Calculated properties

r2SCAN+rVV10 run on antipolar orthorhombic Pbca ZrO₂ with a cadmium cation fraction of 6.25% and a compensating oxygen-vacancy concentration of 3.12% of O sites, zero external stress, random alloy modelled by one Zr₃₀Cd₂O₆₂ SQS finished: V per cation = 33.90 Å^3